Within DD-PBE0 on HSE06 geometries, an Al–Nb defect pair (Al$_{Hf}$–Nb$_{Hf}$) in monoclinic hafnium oxide (charge +1, spin 1/2, about C1 symmetry, nucleus: O with 1 Al at 2.07 Å and 2 Hf at 2.28 to 2.32 Å, with the most spin) (remark: a lower, rearranged state exists) is found to have a ¹⁷O isotropic hyperfine coupling constant of -48.2 MHz, an electron–nuclear dipolar coupling constant T for ¹⁷O (A∥ = A$_{iso}$ + 2T) of -126 MHz, an e²qQ/h for ¹⁷O of -14.0 MHz and a ∫(ρ↑ − ρ↓) dV over the atom's Voronoi cell of 0.859 electrons. Within DD-PBE0 on HSE06 geometries, a Ta–Y defect pair (Ta$_{Hf}$–Y$_{Zr}$) in HZO [Pc] (polar orthorhombic phase, Hf and Zr in alternate (001) planes, charge -1, spin 1/2, about C1 symmetry, nucleus: O with 1 Ta at 2.04 Å, 1 Zr at 2.14 Å and 1 Hf at 2.16 Å, 2.04 Å from the atom with the most spin) is found to have a ¹⁷O isotropic hyperfine coupling constant of 3.88 MHz, an electron–nuclear dipolar coupling constant T for ¹⁷O (A∥ = A$_{iso}$ + 2T) of -3.62 MHz, an e²qQ/h for ¹⁷O of 2.52 MHz and a ∫(ρ↑ − ρ↓) dV over the atom's Voronoi cell of 0.040 electrons. Ca on the Zr site (Ca$_{Zr}$) in monoclinic zirconia [P2$_{1}$/c] (charge -1, spin 1/2, about C1 symmetry, nucleus: O with 3 Zr at 2.04 to 2.18 Å, 2.75 Å from the atom with the most spin) was studied in r2SCAN on HSE06 geometries (remark: this charge is never the stable one; in a test radical the isotropic part was over 25% off the all-electron value), where its ¹⁷O isotropic hyperfine coupling constant equals -12.7 MHz and its electron–nuclear dipolar coupling constant T for ¹⁷O (A∥ = A$_{iso}$ + 2T) equals -11.9 MHz. A Si–Si defect pair (Si$_{Y}$–Si$_{Y}$) in cubic yttrium oxide [Ia$\bar{3}$] (charge +1, spin 1/2, on the Y site with 6 O at a mean 2.28 Å and the Y site with 6 O at a mean 2.28 Å, about C1 symmetry, nucleus: O with 4 Y at 2.22 to 2.39 Å, 2.39 Å from the atom with the most spin) was studied in PBEsol on HSE06 geometries (remark: this charge is never the stable one), where its ¹⁷O isotropic hyperfine coupling constant equals -15.4 MHz, its electron–nuclear dipolar coupling constant T for ¹⁷O (A∥ = A$_{iso}$ + 2T) equals -2.81 MHz, its e²qQ/h for ¹⁷O equals -1.05 MHz and its ∫(ρ↑ − ρ↓) dV over the atom's Voronoi cell equals 0.054 electrons. Within HSE06, a F–F defect pair (F$_{O}$–F$_{O}$) in theta-alumina [C2/m] (charge +1, spin 1/2, on the O site with 3 Al at a mean 1.83 Å and the O site with 3 Al at a mean 1.79 Å, about C1 symmetry, nucleus: O with 4 Al at 1.76 to 1.98 Å, 1.76 Å from the atom with the most spin) (remark: this charge is never the stable one) is found to have a ¹⁷O isotropic hyperfine coupling constant of -58.3 MHz, an electron–nuclear dipolar coupling constant T for ¹⁷O (A∥ = A$_{iso}$ + 2T) of -6.57 MHz, an e²qQ/h for ¹⁷O of -0.68 MHz, an EFG asymmetry parameter η of 0.59, a ∫(ρ↑ − ρ↓) dV over the atom's Voronoi cell of 0.047 electrons and a s-projected spin magnetization within the atom's PAW sphere of 0.006 electrons.